Simulation summary

[PBEsol] B8 aluminum arsenide (11-20), film 3.7 angstroms in thickness: work function = 5.6 eV
[AM05] GeNiSi, (110)-cut slab, film thickness ~8 Å: work function = 4.6 eV
[PBEsol] B2 InPd (110), film 6.9 angstroms in thickness: work function = 4.5 eV
[r²SCAN] RuNiSi2 (P21), (100) surface, 13.7 Å film: work function = 4.4 eV
[PBE] rhombohedral CoAl (cobalt aluminide) (#166), (10-11) face, film 7.0 angstroms in thickness: work function = 4.4 eV
[PBE] IrPt3 (P4/mmm), (110) surface, 7.9 Å film: work function = 5.6 eV
[vdW-DF2] rhombohedral Al4Ag (10-11) (#166), film 10.0 angstroms in thickness: work function = 4.1 eV
[PBEsol] Al2InGaTe3Se (Immm), (010) surface, 8.8 Å film: work function = 4.3 eV